(2×1)-reconstructed Si(100) surface with one Si–NH$_2$ and one Si–H per dimer, all Si–NH$_2$ on the same side of the row, Si atom (in H2ISi; bonded to 2 H and I, and to N of the surface) of reacted SiH2I2 (split into H2ISi (on N) and I (with no bond to the surface)), areal coverage of 0.85 per square nanometer by HSE06 ΔSCF on r2SCAN+rVV10 geometries (remark: its lab check passed, but had no case like this; other products may be lower) -> E$_B$(Si 2p3/2) (adsorbate-free surface E$_{vac}$ = 0, calibrated to one experimental line) 106.44 eV, Si 2p3/2 core-level shift with respect to the substrate line 3.08 eV
adsorbate-free β-Si$_3$N$_4$(0001), surface Si atom (bonded to 3 N, and to F of the adsorbate; 0.2 Å below the adsorbate-free surface's top heavy atom) beside reacted BF3 (split into BF2 (on N and Si) and F (on Si)), areal coverage of 0.67 per square nanometer by PBEsol ΔSCF on r2SCAN+rVV10 geometries (remark: its lab check passed, but had no case like this; the surface is metastable, as it has a lower form; other products may be lower) -> E$_B$(Si 2p3/2) (adsorbate-free surface E$_{vac}$ = 0, calibrated to one experimental line) 108.12 eV, Si 2p3/2 core-level shift with respect to the substrate line 1.39 eV
pristine Cu(111), Si atom (bonded to 2 F, and to 3 Cu of the surface) of intact adsorbed SiF2, areal coverage of 1.14 per square nanometer by PBEsol ΔSCF on r2SCAN+rVV10 geometries (remark: its lab check passed, but had no case like this) -> Si 2p3/2 core-level binding energy relative to E$_F$ (calibrated against one experimental peak) 100.94 eV
bare NiSi(010), in the setting Pnma, whose b is the shortest axis, surface Si atom (bonded to 4 Ni and Si, and to In of the adsorbate; level with the adsorbate-free surface's top heavy atom) beside intact adsorbed InCl3, coverage 0.89 per nm² by r2SCAN ΔSCF on r2SCAN+rVV10 geometries (remark: its lab check passed, but had no case like this; the thin slab distorts; the surface is metastable, as it has a lower form; partly dissociated, with a bond stretched by over 18%; at best metastable, as a reacted form is lower) -> Si 2p3/2 core-level binding energy relative to E$_F$ (calibrated against one experimental peak) 99.36 eV, Si 2p3/2 core-level shift with respect to the substrate line -0.20 eV, Si 2p3/2 CLS in the initial-state approximation, relative to the substrate peak -0.09 eV, final-state (screening) contribution to the Si 2p3/2 binding energy shift from the substrate line -0.11 eV
p(2×2) asymmetric-dimer phase of clean Si$_{0.5}$Ge$_{0.5}$(100), surface Si atom (bonded to Si and 2 Ge, and to P of the adsorbate; 0.7 Å below the adsorbate-free surface's top heavy atom) beside intact adsorbed PH3, areal coverage of 0.82 per square nanometer by r2SCAN ΔSCF on r2SCAN+rVV10 geometries (remark: its lab check passed, but had no case like this; one random arrangement of the alloy) -> E$_B$(Si 2p3/2) (adsorbate-free surface E$_{vac}$ = 0, calibrated to one experimental line) 104.64 eV, Si 2p3/2 core-level shift with respect to the substrate line 0.43 eV, Si 2p3/2 CLS in the initial-state approximation, relative to the substrate peak 0.28 eV, final-state (screening) contribution to the Si 2p3/2 binding energy shift from the substrate line 0.15 eV